Calculated properties

Q: What does RPA@r²SCAN give for B2Si3GeP2 (C2)?
A: The energy relative to the composition-weighted average of BSi2P and BGe2P in their I-42d forms is 0.365 meV atom⁻¹.

Q: What does r²SCAN+SOC give for BSiGeP (Cc) (remark: doubtful: it includes the strain energy of another functional's geometry)?
A: The energy relative to the composition-weighted average of BSi2P and BGe2P in their I-42d forms is 0.734 meV atom⁻¹.